First-principles data

- monoclinic HfO2 [P2_1/c], Y-H pair (Y_Hf–H_i), N↑ − N↓ equivalent to 1 μB at q = -1 and 0 μB at q = -2, higher-lying local minimum at q = -2: DD-r²SCAN (remark: one charge is never the lowest (negative U); the pair isn't bound at some charges) E(2-/-) - E_VBM 6.31 eV, E_CBM - E(2-/-) 0.27 eV